DFT results

vdW-DF3-opt2 run on hexagonal Sr2NiCu (P63/mmc, no. 194), (10-10) facet, slab thickness = 10.8 Å finished: calculated E_gap = 0.0 eV
GGA-PBEsol run on LaCuS2 (P3m1), (11-20) surface, 8.1 Å film finished: calculated E_gap = 1.6 eV